Calculated properties

When RbLiZnPo₂ (I4̄m2) is calculated with r2SCAN+rVV10, the electron band mass is 0.12 mₑ.
We ran r2SCAN+rVV10 on Rb2BaO2 (P21/c) and found that its electron band mass is 0.44 mₑ.